First-principles data

formula & space group & system & functional & cell volume per atom [Å³ per atom] \\
\hline
HfVN2 & P4/mmm & - & SevenNet-0 (machine-learned potential) & 10.5 \\
ordered Ge$_{0.5}$Si$_{0.5}$O$_{2}$ & Cm & (100) plane strained biaxially by -1% & PET-MAD-S 1.6 (machine-learned potential) & 18.3 \\